Relaxed structures from a DFT study of gaseous Fe(CO)2(NO)2; name: dicarbonyldinitrosyliron

They can include metastable forms and fragments. An ion may have rearranged or come apart. Learned potentials proposed many of the starting structures.

The cation of Fe(CO)2(NO)2 (2 C, 1 Fe, 2 N and 4 O atoms, charge +1, doublet), relaxed in ωB97X-D3(BJ):
9
pbc="F F F"
Fe -0.007 -0.003 0.001
C -0.03 -2.083 0.321
O -0.007 -3.188 0.479
C -1.714 1.145 0.45
O -2.6 1.783 0.678
N 0.267 0.207 -1.707
O 0.65 0.445 -2.752
N 1.256 0.614 1.032
O 2.184 1.079 1.498

The anion of Fe(CO)2(NO)2 (2 C, 1 Fe, 2 N and 4 O atoms, charge -1, doublet), relaxed in ωB97X-D3(BJ):
9
pbc="F F F"
Fe 0.263 0.155 -0.126
C -0.102 -1.574 0.281
O -0.396 -2.652 0.56
C -1.369 0.715 0.431
O -2.421 1.006 0.799
N 0.402 0.349 -1.881
O 0.054 0.232 -3.02
N 1.522 0.777 0.951
O 2.047 0.992 2.005
